Simulation summary

[r2SCAN+rVV10//rev-vdW-DF2] CH3C(CH2)OH(ads) on NiSi(111) with Ni/Si termination (remark: the same calculation in rev-vdW-DF2 missed its lab check on binding energies): Gibbs adsorption energy within the harmonic approximation at 200 °C and 10 Pa = -0.67 eV, Gibbs adsorption energy within the harmonic approximation at 300 °C and 10 Pa = -0.37 eV, Gibbs adsorption energy within the harmonic approximation at 400 °C and 10 Pa = -0.08 eV
[r2SCAN] amorphous indium gallium zinc oxide with an atomic ratio of In:Ga:Zn = 4:2:3, O atom (bonded to 2 In and 1 Zn; to 2 In and 2 Zn without the defect; 3.93 Å from the defect) at interstitial H (charge -1; as a hydroxyl; nearest metals Zn at 2.3 Å, Zn at 2.3 Å, Zn at 2.5 Å, In at 2.7 Å and In at 3.1 Å) (remark: such values missed their lab check; a learned potential made the glass; it may ionize in a larger cell; metals trap two of the electrons, and in HSE06 such forms are almost never as stable as charge +1): ¹⁷O quadrupole coupling constant (C_Q) = 4.96 MHz, EFG asymmetry parameter η = 0.28
[r2SCAN+rVV10] amorphous SiO2 with 4.1 OH per nm², reaction O-SiHMe2* + H2O → O-SiMe2(OH)* + H2 (co-reactant's ligand exchange; following O-H* + SiH2Me2 → O-SiHMe2* + H2; the grafted Si is bonded to one O of the surface), 1.45 nm² cell (remark: one patch of a glass that a learned potential made): transition-state interatomic distance of the Si–O bond made in the reaction = 1.81 Å, transition-state interatomic distance of the H–O bond made in the reaction = 1.47 Å, R(H-H) in the transition-state geometry, new bond = 1.05 Å, R(O-H) in the transition-state geometry, shorter of the two bonds broken = 1.03 Å, transition-state interatomic distance of the O–H bond broken in the reaction, larger of two values = 1.17 Å, R(Si-H) in the transition-state geometry, bond broken = 1.75 Å
[PBEsol ΔSCF on r2SCAN+rVV10 geometries] Ge(100)-p(2×2) (clean, buckled dimers), Si atom (in SiH3; bonded to 3 H, and to Ge of the surface; one of 2 alike) of reacted Si2H6 (split into 2 × SiH3 (on Ge)), at a coverage of 0.78/nm² (remark: its lab check passed, but had no case like this; other products may be lower): E_B(Si 2p3/2) (adsorbate-free surface E_vac = 0, calibrated to one experimental line) = 104.70 eV
[binary-encounter-Bethe (BEB) theory on Hartree-Fock orbitals with an ωB97M-V threshold] gaseous CoCl(OH), name: chloro(hydroxo)cobalt (remark: not checked against measurements; Hartree-Fock's electronic state may differ from DFT's): electron-impact ionization rate constant (Maxwellian EEDF, T_e = 2 eV) = 1.8e-16 m³/s, electron-impact ionization rate constant (Maxwellian EEDF, T_e = 3 eV) = 1.5e-15 m³/s, electron-impact ionization rate constant (Maxwellian EEDF, T_e = 5 eV) = 1e-14 m³/s, electron-impact ionization rate constant (Maxwellian EEDF, T_e = 10 eV) = 5.3e-14 m³/s
[r2SCAN] α-Al2O3, Ge–H defect pair (Ge_{Al}–H_{i}), charge -1, C3 symmetry, local vibrational mode: the highest of 2, mainly a stretch of Ge-H (remark: rough, as the stretch pulls hard on its neighbours): change in harmonic wavenumber upon deuteration at the defect's H site = -741.5 1/cm, harmonic H/D frequency ratio with the defect's H replaced by D = 1.406
[transition-state theory on r2SCAN-D4//PBE0-D3(BJ)] the gas-phase reaction BCl2(NiPr2) → BCl2(NHiPr) + propene (remark: not checked against measurements): log10(k∞/s⁻¹) at 200 °C = -17.3, log10(k∞/s⁻¹) at 300 °C = -11.7, log10(k∞/s⁻¹) at 400 °C = -7.8
[LDA on PBEsol geometries] Co in P63/mmc, randomly placed Si atoms on Co sites, 6.2 per 100 lattice sites, begun with parallel moments: density of states at the Fermi level = 0.90 states/(eV atom)
[PBE0-D3(BJ)] the gas-phase reaction Al(N(CH3)2)2(iPr-amd) → Al(CH3CH(CH2)NC(CH3)NCH(CH3)CH3)(N(CH3)2) + HN(CH3)2, iPr-amd: N,N'-diisopropylacetamidinate (remark: the same calculation in ωB97M-V missed its lab check on main-group barriers; the saddle lies below the separated products): single-step activation enthalpy at 298 K = 203.5 kJ/mol, one-step entropy of activation (298 K, 1 bar) = -18 J/(mol K)
[r2SCAN+rVV10] LaCl3(10-10), reaction La* + 3 Cl* + pyridine(g) → La vacancy + LaCl3(py)(g) (py = pyridine) at a top La atom (originally bonded to 8 Cl), 1.96 nm² cell (remark: not checked against measurements): overall reaction energy, normalized per atom removed = 3.56 eV
[LC-ωPBE-D3(BJ)/SMD//B3LYP-D4 with no outer waters and a literature proton hydration energy] the aqueous equilibrium [Cu(C6H5N3)(H2O)2]⁺ ⇌ [Cu(C6H4N3)(H2O)] + H2O + H⁺, ligand, in any protonation state: benzotriazole (remark: the same calculation in ωB97M-V/SMD missed its lab check; the method's mean absolute error on like measurements is 4.1 log units): acid dissociation constant (pKa) at 25 °C = 7.3
[one-shot HSE06 on r2SCAN+rVV10 orbitals and geometries] free-standing (-111) slab of monoclinic (P21/c) ZrO2 with 6 cation layers, clean surface, 2×1 supercell (remark: not checked against measurements; the k-mesh can miss a band edge): VBM depth below the mean vacuum level of the two faces = 7.60 eV, electron affinity χ (two-surface average) = 2.52 eV, calculated energy gap (counting any surface states) = 5.08 eV
[PBEsol] cubic SZn, O–vacancy defect pair (OS–VS), in the most stable geometry along its diffusion pathway (remark: not checked against measurements): relaxation volume ΔV_rel of the +2 charge state, Fermi energy at the valence band edge = 3.1 Å3, defect relaxation volume in charge state +2 at E_F = E_CBM = 20.6 Å3
[r2SCAN+rVV10] wurtzite AlN with Mg on 16.7% of the cation sites and Si on 16.7% of the cation sites, (0001) film at -1% biaxial strain, one quasi-random Al32Mg8Si8N48 cell: volume/cation = 20.66 Å3, c-to-a ratio = 1.625, average internal structural parameter u = 0.3791, average in-plane stress (positive = tensile, negative = compressive) = -4.6 GPa
[RPBE//r2SCAN+rVV10] clean GaAs(001)(2×4)-β2, reaction Ga(C2H5)3(g) → Ga(C2H5)2* + C2H5* (dissociative adsorption) at the two atoms of one dimer (bare As and bare As), for a top dimer in a 2.55 nm² periodic cell (remark: r2SCAN+rVV10 missed its lab check on barriers): activation barrier relative to the adsorbed state = 1.36 eV, apparent activation energy (TS relative to the separated reactants) = 1.76 eV, reverse activation barrier E_a(rev) = 1.82 eV, max(E_j − E_i) over all states i and later states j of the reaction path = 1.76 eV
[ωB97M-V//ωB97X-D3(BJ)] gas-phase dissociative electron attachment e⁻ + Al(NEtMe)3 → Al(NEtMe)2⁻ + NEtMe (remark: not checked against measurements): thermodynamic threshold (T = 0 K) = 2.73 eV